DFT results

a-In–Ga–Zn–O with cation ratio In:Ga:Zn = 4:1:1, O atom (of those within 4 Å) whose 1s level changes most at an O vacancy (charge +2) by LAK with a full core hole on r2SCAN geometries (remark: such values missed their lab check; a learned potential made the glass; some sites include a lasting rearrangement of the glass) -> 1σ scatter of the O K-edge XAS center-of-gravity shift over 31 sites 0.26 eV, O K-edge absorption centroid shift relative to the same atom without the defect, averaged over the 5 sites coordinated by 2 In and 1 Ga -0.16 eV, O K-edge XANES centre-of-gravity shift relative to the defect-free host at the same atom, averaged over the 4 sites coordinated by 2 In, 1 Ga and 1 Zn -0.22 eV, centroid shift of the O K-edge X-ray absorption, same atom with versus without the defect, mean over 5 sites bonded to 3 In -0.16 eV, centroid shift of the O K-edge X-ray absorption, same atom with versus without the defect, mean over 6 sites bonded to 4 In -0.21 eV, O K-edge XANES centre-of-gravity shift relative to the defect-free host at the same atom, averaged over the 4 sites coordinated by 1 In, 1 Ga and 1 Zn 0.16 eV
a-InGaO (In:Ga = 1:5), O atom (of those within 4 Å) whose 1s level changes most at an O vacancy (charge 0) by r2SCAN with half a core hole (remark: such values missed their lab check; a learned potential made the glass; some sites include a lasting rearrangement of the glass) -> 1σ scatter of the O K-edge XAS center-of-gravity shift over 32 sites 0.28 eV, centroid shift of the O K-edge X-ray absorption, same atom with versus without the defect, mean over 4 sites bonded to 2 Ga -0.21 eV, centroid shift of the O K-edge X-ray absorption, same atom with versus without the defect, mean over 15 sites bonded to 3 Ga -0.10 eV, O K-edge absorption centroid shift relative to the same atom without the defect, averaged over the 11 sites coordinated by 1 In and 2 Ga -0.08 eV